Simulation summary

When Ga substituting for Zn (4-fold site) in Ba2Zn3In2 (C2/m) (1 in 12) is calculated with optB88-vdW (remark: doubtful: it includes the strain energy of another functional's geometry), the substitutional energy is -0.64 eV.
We ran GGA-PBEsol on a V_In[0] center (10-fold site) in In10Sn4Bi intermetallic (#87) (periodic cell with 30 atoms) and found that its average outward movement of the atoms coordinating the defect site is -0.074 Å and its maximum host-atom displacement is 0.271 Å.
We ran rMS-RPBEl on a H_O center (4-fold site) in CaCu2O3 (calcium copper oxide) (#59) (16.7% H doping) and found that its electronic density of states near the Fermi level (within about 0.4 eV) is 0.218 states/eV per atom.
We ran r²SCAN on the (010) face of Rb5ClI4 (#71) (10.8 Å thick) and found that its calculated Eg is 4.49 eV.